Pb4Rb3CsI12 (space group Pm) | HSE (remark: doubtful: it includes the strain energy of another functional's geometry) | energy of mixing from CsPbI3 and RbPbI3 in the Pnma structure 0.021 meV/atom